At the vdW-DF3-opt1 level, a substitutional copper impurity at the germanium site (Cu_Ge) in Sc2CoAl4Ge2 (I4/mmm) (1 in 8) (remark: doubtful: it includes the strain energy of another functional's geometry) shows a substitution energy E_sub of 1.09 eV.
According to PBEsol, Ca2Ni2Zn (Immm) has a DOS near EF (about ±0.2 eV) of 0.520 states/eV per atom, a VRH shear modulus G of 31.39 GPa, a Young's modulus E in the Hill approximation of 81.58 GPa, a ν (Hill average) of 0.299, a longitudinal sound velocity vl (polycrystalline) of 4.809 km s⁻¹ and an aggregate shear-wave velocity VS of 2.574 km s⁻¹.
According to vdW-DF, a neutral native silver interstitial (Ag_i) in KAgCl3 (C2/c) (30-atom cell) (remark: doubtful) has a total magnetization of the cell of 0.005 μ_B and a largest local spin magnetic moment μ_spin of 0.002 μ_B.
According to PBEsol, Fe3AlGe(10-11) (R-3m) (8.4 Å film) has a computed band-gap energy of 0.00 eV.